DFT results

In₃Se₂S₂ (No. 74) was studied in rMS-RPBEl (remark: doubtful: the cell and its end members may not have kept one structure), where its energy of mixing from In3S4 and In3Se4 in the Fd-3m structure equals 5.597 meV/atom.